compound; space group; case; method; remark; result
am-InGaZnO4; -; "O atom (bonded to 1 Ga and 2 Zn; 3.71 Å from the defect) at interstitial H (charge -1; as a hydroxyl; nearest metals Zn at 2.4 Å, Zn at 2.4 Å, Zn at 2.5 Å, In at 2.7 Å and Ga at 2.8 Å)"; HSE06 on r²SCAN geometries; "such values missed their lab check; a learned potential made the glass; metals trap two of the electrons, and in HSE06 such forms are almost never as stable as charge +1; includes a lasting rearrangement of the glass"; oxygen-17 quadrupolar coupling C_Q 4.70 MHz
hydroxylated (-111) face of monoclinic-phase HfO2 bearing 2.3 terminal and 2.3 bridging OH groups per square nanometer; -; "C atom (in C4H10Al; bonded to 3 H and C; one of 2 alike) of the adsorbed product of the step O-H* + AlEt3 → O-AlEt2* + C2H6, coverage 0.76 per nm²"; r²SCAN+rVV10; the product may have lower forms; "smallest bond length d(C–H) 1.09 Å; longest C–H bond length 1.10 Å; C-C bond distance 1.54 Å; height above the topmost non-hydrogen atom of the adsorbate-free surface 2.0 Å"
gas-phase ion-pair dissociation e⁻ + BClBr2 → BClBr⁺ + Br⁻ + e⁻; -; -; ωB97M-V//ωB97X-D3(BJ); not checked against measurements; reaction threshold energy from thermochemistry at 0 K 8.13 eV
amorphous SiO2 with 4.1×10¹⁴ OH/cm²; -; "reaction [C4H12NSi]* + Mo(PhEt)2 → [C4H12NSi]Mo(PhEt)* + PhEt (Mo(PhEt)2 = bis(ethylbenzene)molybdenum) at a full inhibitor layer of bis(dimethylamino)dimethylsilane (bound by SiMe2(NMe2)2 + H* → SiC4H12N* + C2H7N; 2.1 per nm²), 1.45 nm² cell, gas at 10 Pa"; transition-state theory on r²SCAN+rVV10; "not checked against measurements; from a constrained structure, not a true saddle; one patch of a glass that a learned potential made; the slab has a lower form; with estimated vibrations"; "Arrhenius activation energy referenced to the adsorbed state at 250 °C 1.95 eV; log10 of the pre-exponential factor for the reaction from the adsorbed state in s⁻¹ at 250 °C 12.7; base-10 logarithm of the unimolecular rate constant from the adsorbed state in s⁻¹ at 250 °C -6.1; log10 of the reactive sticking probability at 250 °C -19.2"
ZrO2 in non-crystalline form; -; reaction Zr-O + H2 → Zr-H + H-O of one molecule with one Zr-O bond, at one 2.07 Å bond picked for a low transition state, with the attacked Zr bonded to 6 O, and the leaving O to 3 Zr at angles of 126° and 129° to the bond; transition-state theory on r²SCAN+rVV10; "not checked against measurements; a learned potential made the glass; other bonds change too; the search is unsure in glasses with a metal; the attacked bond doesn't fully break; a higher saddle may lie on the way; no tunnelling or back reaction"; "log10 of the first-order rate constant in s⁻¹ at 400 °C for a molecule adjacent to the bond 10.4; log₁₀ of the pseudo-first-order rate constant per bond in s⁻¹, in equilibrium with gas at 1 bar and 400 °C -0.4; log10 of the first-order rate constant in s⁻¹ at 900 °C for a molecule adjacent to the bond 11.3; log₁₀ of the pseudo-first-order rate constant per bond in s⁻¹, in equilibrium with gas at 1 bar and 900 °C 2.4"
reaction Ru(C2H5)Cp(CO)2* + H* → Ru(C2H5)(CO)2* + CpH* on Ru(0001) precovered with 10.1 H per nm²; -; 1.59 nm² cell; optB88-vdW//rev-vdW-DF2; "the same calculation in rev-vdW-DF2 missed its lab check on clean surfaces' barriers; the layer rearranges into a higher form than its reference, and a lower one may exist; the search may have missed a lower arrangement of the layer; a lower path, on which other bonds change too, may exist; only an estimate, as no saddle converged"; transition-state energy relative to the separately adsorbed reactants 2.05 eV
diamond cubic Si; Fd-3m; Ru_i center, charge +1, spin 1/2, about D2d symmetry, nucleus: Ru with 10 Si at 2.44 to 2.77 Å, part of the defect and with the most spin; PBEsol on HSE06 geometries; -; integrated spin magnetization in the atom's Voronoi volume 0.370 electrons
α-Al2O3; R-3c; F_O–V_Al complex, in its lowest form at each charge; DFT-r2SCAN; not checked against measurements; "relaxation volume in charge state -2 with the Fermi level at the valence band maximum 4.3 Å³; charge-state -2 relaxation volume, Fermi level pinned to the conduction band edge -11.6 Å³; sensitivity of the defect formation energy to biaxial tensile strain in the (001) plane, charge state -2, electron chemical potential at the VBM -198 meV/%; strain derivative of the defect formation energy for uniaxial stress along [100] (tensile strain positive), charge state -2, E_F at the VBM, minimum over defect orientations -78 meV/%; formation energy change per unit tensile strain under [100] uniaxial stress, highest value over orientations, q = -2, E_F at the valence band maximum -60 meV/%"
zinc-blende-type GaN alloyed with In at a cation fraction of 4.17%; -; stress-free, one quasi-random Ga46In2N48 cell; HSE06 on r²SCAN+rVV10 geometries; this method missed its lab check; calculated VBM–CBM gap (counting any defect levels) 2.90 eV
the reaction AlH2(acac)* → AlH(acac)* + H* on Ir(111); -; acac: acetylacetonate; non-spin-polarized r²SCAN+rVV10//rev-vdW-DF2; "the same calculation in rev-vdW-DF2 missed its lab check; these minima needn't be the lowest"; "E_a (forward, from the last local minimum before the TS) 0.100 eV; barrier of the reverse reaction from the nearest minimum on the product side of the transition state -0.001 eV"
ZrO2:Ca (Pca2₁, 3.12% cation-site substitution, 1.56% of O sites vacant for charge balance); -; (111) film at +2% biaxial strain, one quasi-random Zr31CaO63 cell, single domain, axis 1 the long one and 3 along the polarization as counted from fluorite; DFT-PBEsol; not checked against measurements; "elastic stiffness constant C44 68 GPa; elastic stiffness constant C55 57 GPa; elastic stiffness constant C66 88 GPa"
a free-standing (011) film of 8 cation layers cut from monoclinic (P21/c) Hf0.5Zr0.5O2; -; Hf and Zr in alternate planes, at +1.5% biaxial strain, bare; r²SCAN on r²SCAN+rVV10 geometries; not checked against measurements; "surface energy per unit area (mean of both faces, relative to the equally strained crystal) 1.60 J m⁻²; energy above the unstrained bulk P21/c phase 493.1 meV per cation; E_rel of the parent bulk at equal strain (ref. unstrained bulk m-phase, P21/c) 8.0 meV per cation; abs(E_vac(top face) − E_vac(bottom face)) 0.04 eV"
C_i in bcc Mo at the asymmetric Σ75 GB (3 -4 0)/(2 -11 10), 52.2°; -; site ranked 3 of 140 from the most stable by a learned potential, 0.67 solute atoms per nm²; DFT-r2SCAN; -; "smallest distance between an carbon atom and any molybdenum atom 2.09 Å; net Bader charge of the C solute atom -1.56 e; Voronoi cell volume of the C solute 10.0 Å³"
β-Si3N4(0001) with 6.0 NH2/nm² and 6.0 NH/nm²; -; band of the antisymmetric N-H stretch of weakly hydrogen-bonded NH2 bonded to Si (5 modes per cell) at the reacting site before the step N-H* + Hf(NMe2)4 → N-Hf(NMe2)3* + HNMe2, 1.5 nm² cell; rev-vdW-DF2; -; mean length of the bonds involved in the stretch 1.021 Å
SiBrI3* → SiBrI2* + I* on the Si-terminated C54-TiSi2(111) surface; -; -; RPBE//rev-vdW-DF2; not checked against measurements; energy change of the surface reaction, each species adsorbed on its own -1.02 eV
bare Pt(111) substrate; -; ordered monolayer of the thiol C11H24S (R-SH → RS* + ½ H2, R = undecyl), 5 molecules per nm², 1 per cell; optB88-vdW on rev-vdW-DF2 geometries; not checked against measurements; SAM formation energy per molecule vs the unfunctionalized surface and gas-phase precursor (negative if exothermic) -2.55 eV